Computed values

Ca,O-codoped wurtzite Al$_{0.67}$Sc$_{0.33}$N with 2.08% of the cation sites occupied by Ca and 2.08% of the anion sites by O, unstressed, one Al$_{31}$Sc$_{16}$CaN$_{47}$O SQS, uniform polarity inversion across the flat-layer hexagonal state by PBEsol (remark: not checked against measurements) -> switching barrier 57.3 meV per formula unit, energy of the reversed state relative to the start, with the dopants left in place 6.3 meV per formula unit, spontaneous polarization (half the charge switched along c) 104.8 μC/cm²